Computed values

Ta2Se5 (#65) by SCAN+rVV10 → heat of formation -0.35 eV per atom